Computed values

We ran DFT-r2SCAN on a F atom occupying a Se lattice site (F_Se) in ordered Mg0.125Zn0.875Se [F-43m] (ordered alloy, 16e Wyckoff site, mixed Zn3Mg1 coordination shell, average bond length 2.47 Å) and found that its F–Mg nearest-neighbour bond length for charge +1 is 1.89 angstrom, its fluorine displacement from the lattice site in the +1 charge state is 0.65 angstrom, its F–Mg nearest-neighbour bond length for charge -1 is 1.86 angstrom and its fluorine displacement from the lattice site in the -1 charge state is 1.32 angstrom.